DFT results

## WB2P4 (P63mc)
DFT (r2SCAN) results
density: 5.72 g/cm³
energy above competing phases: 22 meV/atom
cohesive energy: 5.27 eV/atom